Computed values

Q: What does LAK give for ZrPb4Ge5 [I-4] (remark: doubtful: the gap is so narrow that the bands may be inverted)?
A: The hole mass (harmonic mean over directions) is 0.509 m_e.

Task: estimate the DFT-PBE result for A-La₂O₃ (biaxially strained by -1.5% in the (11-20) plane) (remark: doubtful).
Answer: hole mass (harmonic mean over directions) 1.529 m_e

Task: estimate the DFT (r2SCAN) result for ordered Ga₀.₁₂₅Al₀.₈₇₅P [Pm, monoclinic] (under uniaxial strain of +1% in the [010] direction).
Answer: hole mass (harmonic mean over directions) 0.453 m_e, energy relative to the unstrained cell 0.874 meV/atom and uniaxial stress, positive in tension 1.359 GPa

Q: What does DFT-PBE give for ordered In₀.₅Ga₁.₅O₃ [R3, rhombohedral]?
A: The hole mass (harmonic mean over directions) is 1.558 m_e.

Task: estimate the DFT-PBEsol result for AgCrS2 [R3m] (+1.5% uniaxial strain along [1-100], other dimensions held) (remark: doubtful).
Answer: hole mass (harmonic mean over directions) 0.774 m_e

Task: estimate the DFT-PBEsol result for LiSbS3 [R3c].
Answer: hole mass (harmonic mean over directions) 0.833 m_e

Task: estimate the DFT (r2SCAN) result for cubic perovskite AlO₃Y (under 7.5 GPa).
Answer: hole mass (harmonic mean over directions) 0.745 m_e

Q: What does DFT-PBE give for S₃Sr₂Zn [Pnma, orthorhombic] (biaxially strained by -1.2% in the (001) plane)?
A: The hole mass (harmonic mean over directions) is 0.634 m_e, the energy relative to the unstrained cell is 2.208 meV/atom and the mean in-plane stress, positive in tension is -1.135 GPa.

Q: What does DFT (r2SCAN) give for AuBr₂Na [R-3m, rhombohedral] (remark: doubtful)?
A: The hole mass (harmonic mean over directions) is 1.069 m_e.

Task: estimate the optB86b-vdW result for Cd₂Cl₆Zn [C2/m, monoclinic] (biaxially strained by +1.6% in the (010) plane) (remark: doubtful).
Answer: hole mass (harmonic mean over directions) 2.304 m_e

Q: What does DFT (LDA) give for La₂O₆ScY [Amm2, orthorhombic] (under 5 GPa) (remark: doubtful)?
A: The hole mass (harmonic mean over directions) is 1.196 m_e.

Q: What does DFT (LDA) give for ordered Mo₀.₅W₀.₅Te₂ [C2/m, monoclinic]?
A: The hole mass (harmonic mean over directions) is 1.334 m_e.

Q: What does DFT (LDA) give for ordered W₀.₅Mo₀.₅O₃ [P4cc, tetragonal] (biaxially strained by -1.5% in the (001) plane) (remark: doubtful)?
A: The hole mass (harmonic mean over directions) is 1.081 m_e.

Task: estimate the DFT (LDA) result for a two-dimensional (2D) nanosheet of C₂NbSb.
Answer: hole mass (harmonic mean over directions) 0.666 m_e

Task: estimate the DFT (r2SCAN) result for ScAl3N4 [P3m1].
Answer: hole mass (harmonic mean over directions) 1.375 m_e

Q: What does r2SCAN+rVV10 give for Li₂O₆SbV [R-3, rhombohedral]?
A: The hole mass (harmonic mean over directions) is 1.831 m_e.

Task: estimate the PBEsol+D3(BJ) result for ordered Sn₀.₂₅Ge₀.₂₅Si₀.₅O₂ [P3, trigonal] (under 4 GPa) (remark: doubtful).
Answer: hole mass (harmonic mean over directions) 1.966 m_e

Task: estimate the WC result for C₂K₂Pd [P-3m1, trigonal] (biaxially strained by -2.25% in the (10-10) plane) (remark: doubtful).
Answer: hole mass (harmonic mean over directions) 0.652 m_e

Q: What does PBE+D3(BJ) give for Rb3GaP2 [C2/c] (on the lattice of K3GaP2)?
A: The hole mass (harmonic mean over directions) is 1.535 m_e.

Q: What does DFT-PBE give for GeO₆Si₂ [C222, orthorhombic] (biaxially strained by -1.6% in the (001) plane) (remark: doubtful)?
A: The hole mass (harmonic mean over directions) is 2.563 m_e.

Q: What does TPSS give for NbO₆Pb₂Sc [Pmm2, orthorhombic] (under uniaxial strain of -1.6% in the [010] direction)?
A: The hole mass (harmonic mean over directions) is 0.536 m_e, the energy relative to the unstrained cell is 2.187 meV/atom and the uniaxial stress, positive in tension is -2.926 GPa.

Task: estimate the DFT-PBE result for Br₆MgZn₂ [P-3m1, trigonal] (remark: doubtful).
Answer: hole mass (harmonic mean over directions) 1.096 m_e

Q: What does rev-vdW-DF2 give for zinc-blende ZnSe [F-43m] (+1.2% biaxial strain in the (001) plane)?
A: The hole mass (harmonic mean over directions) is 0.214 m_e.
Measurements on unstrained ZnSe (F-43m) find a hole mass of 0.6 m_e (density-of-states).

Q: What does DFT-PBEsol give for ordered Sc₀.₅In₀.₅N [Pmm2, orthorhombic] (biaxially strained by +1.5% in the (001) plane) (remark: doubtful)?
A: The hole mass (harmonic mean over directions) is 0.580 m_e.